| Crystal | System | Theory | Remark | Result |
|---|---|---|---|---|
| low-density a-InGaZnO₄ model with ρ = 5.53 g·cm⁻³ | O atom (bonded to 3 In; to 3 In and 1 Zn without the defect; 2.70 Å from the defect) at an O vacancy (charge +2; the missing O was bonded to 3 In and 1 Zn; nearest metals In at 2.2 Å, In at 2.4 Å, In at 2.8 Å, In at 3.3 Å and Zn at 3.5 Å) | HSE06 on r²SCAN geometries | such values missed their lab check; a learned potential made the glass; includes a lasting rearrangement of the glass | quadrupole coupling C_Q of ¹⁷O 5.62 MHz |
| gas-phase abstraction Sc(MeCp)3 + H → Sc(cyclo[C(CH2)CHCHCHCH])(MeCp)2 + H2 | - | PBE0-D3(BJ)//ωB97X-D3(BJ) | the same calculation in ωB97M-V missed its lab check on transition metals' reaction enthalpies | reaction enthalpy at 298 K -82.9 kJ/mol |
| aqueous-phase ligand exchange equilibrium [In(H₂O)₆]³⁺ + C₃H₁₀N₂ ⇄ [In(C₃H₁₁N₂)(OH)(H₂O)₄]³⁺ + H₂O | ligand, in any protonation state: 1,3-diaminopropane | ωB97M-V/C-PCM//B3LYP-D4 with no outer waters | the same calculation in ωB97M-V/SMD missed its lab check | log10 of the binding constant at 25 °C 21.1 |
| isolated gallium atom on a free-standing hexagonal BN monolayer with a single nitrogen vacancy | - | RPBE on r²SCAN+rVV10 geometries | not checked against measurements | barrier to pass through the sheet from where it lands (from above) 3.49 eV; barrier to pass through the sheet from where it lands (from below) 3.50 eV |